Fe3Co4Al [P4/mmm]; DFT (r2SCAN); largest atomic moment: 3.07 μB; magnetisation: 1.91 T; size of the spin polarisation at Fermi level: 75 %; lead of parallel spins over the best other order: 250 meV per magnetic atom
BOYS (Sr3Y(BO3)3) [R-3, #148]; r²SCAN with the gap of HSE06, with independent particles; film's extinction coefficient k at 365 nm: 0.00; film's refractive index n at 365 nm: 1.75